Computed values

Task: estimate the DFT (r2SCAN) result for Pb₂NaRbO₃ [R32].
Answer: volume 21.6 Å³/atom